Calculations on SrCu3Hf4O12 (Im-3, no. 204) with r²SCAN+U yield a maximum oxygen nuclear quadrupole resonance (NQR) frequency of 0.754 MHz.